{"formula": "amorphous HfAl2O5 network", "case": "one N2 molecule, at one cell's bottleneck, in a ring of 3 Al, 1 Hf and 4 O atoms, centred 1.99 Å from the nearest atom of the undisturbed glass, closest contact N to O 2.11 Å, at the transition state", "xc": "r²SCAN+rVV10", "remark": "a learned potential made the glass; bonds of the glass change; for the intact gas, which may also react with the glass; the gas is partly an ion, which semilocal DFT favours; a lower path may be missing", "sum of the net Bader charges of the molecule's atoms [e]": -0.30, "length of the intramolecular bond (r_intra) [Å]": 1.142, "largest shift in position of a host atom [Å]": 0.77, "host strain energy [eV]": 1.62}
{"formula": "B atom occupying an Nb site in amorphous NbN", "case": "mean over sites", "xc": "r²SCAN", "remark": "not checked against measurements; a learned potential made the glass", "substitution energy relative to bulk B and bulk Nb [eV]": 2.35}
{"formula": "gaseous NbCl5(PMe3)", "case": "name: pentachloro(trimethylphosphine)niobium", "xc": "ωB97M-V//ωB97X-D3(BJ)", "energy change of the cation on relaxation from the neutral geometry [eV]": -0.80, "ΔE_relax (anion, neutral geometry → anion geometry) [eV]": -0.38}
{"formula": "low quartz (silica)", "case": "Zr–P complex (Zr_Si–P_Si), charge 0, spin 1/2, about C1 symmetry, nucleus: Zr with 5 O at 1.92 to 2.76 Å, part of the defect, 3.15 Å from the atom with the most spin", "xc": "r²SCAN on HSE06 geometries", "remark": "this charge is never the stable one; the isotropic part lacks core polarization; in a test radical the isotropic part was over 25% off the all-electron value", "⁹¹Zr anisotropic hyperfine coupling constant b (A∥ = a + 2b) [MHz]": 0.29}
{"formula": "V_S–O complex near the a-SiO2/1L-MoS2 interface", "case": "1.5 Å into the monolayer MoS2 from interface 1", "xc": "HISS", "remark": "one site in one model; not checked against measurements", "dissociation energy for release of a free O atom, defect charge q = 0 in both initial and final states [eV]": 6.64, "atomic O binding energy (positive if bound), EF at the VBM of single-layer MoS2 [eV]": 6.64, "binding energy (positive if bound) relative to a free O atom, Fermi level at mid-gap of monolayer MoS2 [eV]": 6.64}
{"formula": "baddeleyite-type hafnium oxide", "case": "S–Mg complex (S_O–Mg_Hf), charge +4, at a 3-fold site of O, C1 symmetry", "xc": "HSE06 at r²SCAN's lattice", "mean separation of the defect's sulfur atom from 2 neighbouring oxygen atoms [Å]": 1.512}
{"formula": "TiN(100) with one Ti at 0.2 Å depth replaced by Nb", "xc": "rev-vdW-DF2", "height of Nb relative to the top atomic plane of the clean surface [Å]": -0.16, "off-site relaxation distance of niobium [Å]": 0.01, "distance between Nb and the closest N atom [Å]": 2.02, "distance between Nb and the closest Ti atom [Å]": 2.94, "net charge on niobium (Bader partitioning) [e]": 1.82, "Δr_max (host atoms) [Å]": 0.05}
{"formula": "GaAl3P4", "sg": "P-43m", "case": "interstitial Pt, an ordered alloy, with the pure elements as reservoirs", "xc": "rev-vdW-DF2 with HSE06 band edges", "remark": "a lower state may be missing; not checked against measurements", "defect formation enthalpy with the Fermi energy at midgap [eV]": 1.51, "thermodynamically stable charge state at EF = E_VBM + Eg/2 [e]": 0.00}
{"formula": "amorphous form of Ga2O3", "case": "Ga atom (bonded to 5 O at 1.86 to 2.09 Å), defect-free, quenched sample 6", "xc": "r²SCAN", "remark": "such values missed their lab check; a learned potential made the glass", "⁷¹Ga quadrupolar coupling constant C_Q [MHz]": -25.1, "quadrupole asymmetry parameter η": 0.60}
{"formula": "CH3C(O)OOH + SiH(CH3)3 → CH3COOH + Si(OH)(CH3)3 (in water)", "case": "undissociated molecules at 1 mol/L in pure water, no explicit solvent", "xc": "DLPNO-CCSD(T)/CBS//B3LYP-D4 plus ωB97M-V/SMD solvation", "remark": "checked against only a few measurements", "free energy of reaction ΔGr (T = 25 °C) [kJ/mol]": -447.2}
{"formula": "the reaction MoOF4* → MoOF3* + F* on Mo(110) precovered with 3.6 C2H5 per nm²", "case": "1.12 nm² cell", "xc": "r²SCAN+rVV10//rev-vdW-DF2", "remark": "the same calculation in rev-vdW-DF2 missed its lab check on clean surfaces' barriers; the layer rearranges into a higher form than its reference, and a lower one may exist; it may split as it lands; the barrier may be too high, as the path starts above the reactants' lowest state", "ETS − EIS, with the adsorbed reactant as initial state [eV]": 0.68}
{"formula": "monoclinic HfO2(010) between W(110) electrodes with 5.6 more O per nm²", "case": "O atom (bonded to 3 W at 2.01 to 2.19 Å; 3.2 Å from the defect's centre; 1.1 Å outside the electrode's outer plane) at La on Hf's site (2.7 Å into the monoclinic HfO2(010) from the electrode's outer plane) in a stack", "xc": "LAK ΔSCF on r²SCAN geometries", "remark": "atoms' shifts narrowly missed their lab check; one small model of the interface; includes a wider rearrangement of the stack; atoms move off their sites; the oxide's binding energies are probably too high", "O 1s BE (vs. EF, calibrated to one measured line) [eV]": 530.49}
{"formula": "initially bare InP(110), after adsorbing 10.9 Br per nm²", "case": "1.47 nm² cell", "xc": "r²SCAN+rVV10", "remark": "a rebuilt layer, which a real surface needn't reach", "average Bader charge before modification on lifted surface In bonded to 2 added Br [e]": 0.87, "post-modification mean Bader charge, lifted surface In bonded to 2 added Br [e]": 1.19, "⟨d(In–P)⟩ before modification (unbroken back bonds, lifted surface In bound to 2 added Br) [Å]": 2.509, "mean d(In–P) of intact back bonds after modification (lifted surface In bearing 2 added Br) [Å]": 2.589}
{"formula": "bare Ir(111)", "case": "band of the antisymmetric deformation of CH3 bonded to C (4 modes per cell) at the reacting site after the step ZnEt* → Zn* + Et* (earlier: ZnEt2 dissociates at its bond to Et), 1.0 nm² cell", "xc": "GGA-PBEsol", "remark": "not checked against measurements; the product may have lower forms", "IR intensity per cell with the field normal to the surface [km/mol]": 5.1}
{"formula": "otherwise Cl-passivated Ge(001)-2×1 surface", "case": "reaction GaCl3(g) → GaCl2* + Cl* (dissociative adsorption) at the two atoms of one dimer (bare Ge and bare Ge), 2.56 nm² cell", "xc": "RPBE//r²SCAN+rVV10", "remark": "r2SCAN+rVV10 missed its lab check on barriers; a higher saddle may lie on the way; a lower path may exist; the saddle covers only a later part of the step; the saddle covers only part of the step", "activation energy of the reverse reaction [eV]": 0.14}
{"formula": "c-silicon", "case": "Ge–Au complex (Ge_Si–Au_Si), charge 0, spin 3/2, about C3v symmetry, nucleus: Si with 4 Si at 2.34 to 2.36 Å, 3.87 Å from the atom with the most spin, mean of 6 alike", "xc": "HSE", "remark": "the ground state is unsure", "Voronoi spin population of the atom [electrons]": 0.039, "atomic s spin population ρs (PAW sphere) [electrons]": 0.001, "p-projected spin magnetization within the atom's PAW sphere [electrons]": 0.010, "integrated d spin density inside the atomic PAW sphere [electrons]": 0.004}
{"formula": "zinc-blende AlAs", "sg": "F-43m", "case": "Si on Al's site next to a vacancy of Al, charge -2, atom: Si with 4 As at 2.33 to 2.42 Å, part of the defect", "xc": "HSE06 ΔSCF on r²SCAN geometries", "remark": "such values missed their lab check; one k-point can split like atoms by about 0.3 eV; the frozen core may make Si's shifts 10 to 20% too large", "ΔEB(Si 2p) relative to Si_Al (q = +1) [eV]": -1.10}
{"formula": "In at the [0001] Σ13 (31-40) symmetric tilt grain boundary in hcp Ru", "case": "one solute atom per 0.83 nm²", "xc": "r²SCAN", "remark": "not checked against measurements; the host has moments that may be an artifact", "surface segregation energy from a substitutional site in bulk Ru, solute at its most stable site on either fracture surface (negative if bound) [eV]": -2.94}
{"formula": "chlorine loss from adsorbed SiH2Cl2 (SiH2Cl2* → SiH2Cl* + Cl*) on the Si-terminated C54-TiSi2(111) slab carrying 4.4 preadsorbed CH3CH(CH3)O/nm²", "case": "1.36 nm² cell", "xc": "rev-vdW-DF2", "remark": "this method missed its lab check on clean surfaces' barriers; the surface itself rearranges; the layer rearranges into a lower form than its reference; an adsorbed state may be short-lived; the layer has a lower arrangement that the search missed; counts from the reactant's rearranged layer; the top may be too high, as its layer is in a higher form than the reactant's; the search may have missed a lower arrangement of the layer; getting through the layer probably has a higher barrier", "ETS − EIS, with the adsorbed reactant as initial state [eV]": 1.24}
{"formula": "amorphous Ga-Zn oxide (Ga:Zn = 1:1)", "case": "O atom (bonded to 1 Ga and 3 Zn; 2.97 Å from the defect) at an O vacancy holding two H (charge +2; as one H on metal and a hydroxyl; the missing O was bonded to 2 Ga and 1 Zn; nearest metals Ga at 1.8 Å, Zn at 2.2 Å, Ga at 2.9 Å, Zn at 3.1 Å and Ga at 3.2 Å)", "xc": "r²SCAN", "remark": "not checked against measurements; a learned potential made the glass; without the cell's charged background, about 0.2 eV higher per unit of positive charge; with the core hole its sign may differ", "initial-state oxygen 1s core-electron binding energy minus its mean value in the film without defects [eV]": -0.03, "change in the atom's initial-state O 1s binding energy on introducing the defect [eV]": 0.56}
{"formula": "the gas-phase dissociative electron attachment e⁻ + Co(iPr-amd)2 → Co(iPr-amd)⁻ + iPr-amd", "case": "iPr-amd: N,N'-diisopropylacetamidinato", "xc": "B2GP-PLYP-D3(BJ)//ωB97X-D3(BJ)", "remark": "not checked against measurements; a ground state's spin is unsure", "thermochemical threshold at 0 K [eV]": 4.16}
{"formula": "the aqueous cleavage of the Hf-O bond of Hf(OH)3-OAl(OH)2(H2O) (a cluster model of doped or mixed HfO2) by F⁻", "case": "3 further explicit waters, etchant at 1 mol/L, a path on which the metal first binds the new group", "xc": "ωB97M-V/SMD//B3LYP-D4", "remark": "this method missed its lab check; the metal has fewer neighbors than in many solids, so may react far more easily than its film; the metal may hold too few waters; ωB97M-V's barriers on metals are below measured ones; forms with a further bridge, which can be much lower, were left out", "gas-phase electronic energy term in the Gibbs free energy barrier ΔG‡ at 25 °C [kJ/mol]": 26.4, "solvation contribution to the Gibbs free energy of activation (implicit solvent, 25 °C) [kJ/mol]": 5.2, "ΔZPE‡ at 25 °C [kJ/mol]": 9.4, "ΔH_therm contribution to ΔG‡(25 °C) [kJ/mol]": -6.6, "entropic barrier −TΔS‡ at 25 °C [kJ/mol]": 15.0}
{"formula": "second intermediate in the aqueous cleavage of the Si-O bond of Si(OSiH3)2(O⁻)-OSiH3 (a cluster model of SiO2 in an alkali) by HF with H3O⁺", "case": "3 further explicit waters, etchant at 1 mol/L, its parts already together, associative path; at this point: adduct", "xc": "B3LYP-D4/C-PCM", "Si–O distance to the leaving group [Å]": 1.867, "new-bond length d(Si–F) [Å]": 1.708, "angle between the newly bound group and the leaving group at the reaction center [deg]": 177}
{"formula": "reaction Al(CH3CH(CH2)CH3)I2* → AlI2* + CH3CH(CH2)CH3* on Al/Cu-terminated θ-CuAl2(101)", "xc": "rev-vdW-DF2", "remark": "this method missed its lab check", "ETS − EIS, with the adsorbed reactant as initial state [eV]": 0.72, "energy of the activated complex relative to the reactant in the gas phase [eV]": -1.22}